First-principles data

| formula | symmetry | theory | remark | highest phonon wavenumber at q = 0 (without LO–TO splitting) [cm^-1] |
|---|---|---|---|---|
| O13Sc2Te5 | P-1 | r2SCAN+rVV10 | without LO-TO splitting | 814 |